{"formula": "CdGe2O5", "sg": "P-1", "case": "(010) surface, 9.9 Å film", "xc": "SOGGA", "ionization energy [eV]": 6.62}
{"formula": "Mo3S2Se4", "sg": "Cm", "case": "freestanding sheet, 2-layer-thick film", "xc": "rVV10", "remark": "doubtful", "ionization energy [eV]": 4.89}
{"formula": "potassium tetrafluoropalladate(II)", "sg": "C2/m", "case": "(110)-oriented surface, 5.0 Å thick film", "xc": "PBEsol", "ionization energy [eV]": 4.38}
{"formula": "ordered HgSe0.2Te0.8(100) surface", "sg": "I-4", "case": "15.3 Å thick film", "xc": "r2SCAN", "ionization energy [eV]": 5.36}
{"formula": "potassium hexafluoroarsenate(V)", "sg": "R-3m", "case": "(11-20)-oriented surface, 7.5 Å thick film", "xc": "r2SCAN", "ionization energy [eV]": 10.08}
{"formula": "magnesium boronitride(110) surface", "sg": "P4/mmm", "case": "10.9 Å thick film", "xc": "optB88-vdW", "ionization energy [eV]": 3.88}
{"formula": "BaEr2NiO5", "sg": "Immm", "case": "(100) surface, 5.5 Å film", "xc": "PBEsol", "remark": "doubtful", "ionization energy [eV]": 3.17}
{"formula": "WMoS2Se2", "sg": "P2/m", "case": "sheet, 1 layer", "xc": "r2SCAN+D3(BJ)", "remark": "doubtful", "ionization energy [eV]": 6.12}
{"formula": "Cd2Sr3P4(010) surface", "sg": "C2/m", "case": "6.4 Å thick film", "xc": "PBEsol", "remark": "doubtful: the cells may differ in a second way, such as a distortion that only some of them made, so their differences needn't come from the stated change", "ionization energy [eV]": 3.34}
{"formula": "Bi2Sr4O(100) surface", "sg": "I4mm", "case": "5.0 Å thick film", "xc": "HSE06", "ionization energy [eV]": 2.66}
{"formula": "Ba2PN3(001) surface", "sg": "P-1", "case": "6.3 Å thick film", "xc": "r2SCAN", "ionization energy [eV]": 1.24}
{"formula": "lithium cadmium borate(001) surface", "sg": "P-1", "case": "5.5 Å thick film", "xc": "r2SCAN+D4", "ionization energy [eV]": 6.16}
{"formula": "barium hexafluorostannate(001) surface", "sg": "Fm-3m", "case": "13.6 Å thick film", "xc": "PBEsol", "ionization energy [eV]": 8.73}
{"formula": "MgCd2ZnS4", "sg": "R3m", "case": "(11-20) surface, 6.0 Å film", "xc": "HISS", "ionization energy [eV]": 6.98}
{"formula": "Hg2ZnS3", "sg": "Cmc21", "case": "(100) surface, 12.1 Å film", "xc": "PBEsol+SOC", "ionization energy [eV]": 5.72}
{"formula": "MgHgTe2", "sg": "P3m1", "case": "(11-20) surface, 9.2 Å film", "xc": "r2SCAN", "ionization energy [eV]": 5.66}
{"formula": "Sr5N2S2(010) surface", "sg": "C2/m", "case": "9.7 Å thick film", "xc": "r2SCAN", "ionization energy [eV]": 3.05}
{"formula": "La3NPSb(010) surface", "sg": "P21/m", "case": "12.9 Å thick film", "xc": "r2SCAN", "ionization energy [eV]": 3.07}
{"formula": "RbLiWO4", "sg": "I-4", "case": "(100) surface, 11.5 Å film", "xc": "r2SCAN+D3(BJ)", "ionization energy [eV]": 7.15}
{"formula": "Cd4SnS4Se", "sg": "R3m", "case": "(11-20) surface, 5.8 Å film", "xc": "r2SCAN", "remark": "doubtful: the cell's symmetry or starting geometry may have kept it from a lower structure", "ionization energy [eV]": 4.76}
{"formula": "HfSeH2", "sg": "R-3m", "case": "sheet, 2 layers", "xc": "HSE12s+SOC", "ionization energy [eV]": 6.02}
{"formula": "SnPbTe2", "case": "film, in (11-20) orientation,, around 9 Å thick, {110} surface in the parent cubic setting, substitutional Se on the outermost Te sites", "xc": "PBEsol", "ionization energy [eV]": 4.59}
{"formula": "AlGa2ScO6(001) surface", "sg": "C2/c", "case": "10.3 Å thick film", "xc": "r2SCAN+rVV10", "ionization energy [eV]": 6.81}
{"formula": "anatase titanium(IV) oxide(110) surface", "sg": "I41/amd", "case": "5.3 Å thick film", "observed": "TiO2 (anatase, I41/amd): ionisation energy = 7.3 eV (valence band maximum relative to vacuum)", "xc": "HSE06", "ionization energy [eV]": 8.24}
{"formula": "CaRbSb", "case": "film, in (100) orientation,, about 11 Å thick, with magnesium in place of the outermost calcium", "xc": "PBEsol", "ionization energy [eV]": 3.75}
{"formula": "PbSr2(001) surface", "sg": "Pnma", "case": "5.0 Å thick film", "xc": "r2SCAN+SOC", "ionization energy [eV]": 2.21}
{"formula": "Y2MgGeO6(11-20) surface", "sg": "R-3", "case": "10.8 Å thick film", "xc": "r2SCAN", "ionization energy [eV]": 6.55}
{"formula": "CaHOF", "sg": "Pmn21", "case": "(010) surface, 11.1 Å film", "xc": "r2SCAN", "ionization energy [eV]": 6.99}
{"formula": "Ba2TlPCl2", "sg": "P-6m2", "case": "(11-20) surface, 8.9 Å film", "xc": "r2SCAN", "ionization energy [eV]": 2.85}
{"formula": "Cs2PoAt6(111) surface", "sg": "Fm-3m", "case": "13.8 Å thick film", "xc": "r2SCAN+D3(BJ)", "ionization energy [eV]": 5.63}
{"formula": "rubidium silver bismuth chloride(100) surface", "sg": "I4/m", "case": "11.0 Å thick film", "xc": "LDA", "ionization energy [eV]": 6.02}
{"formula": "IrKS2(11-20) surface", "sg": "R3m", "case": "9.2 Å thick film", "xc": "r2SCAN+SOC", "ionization energy [eV]": 3.42}